Calculated properties

LaAlO [P4/nmm], (103) surface by r²SCAN => work function 3.02 eV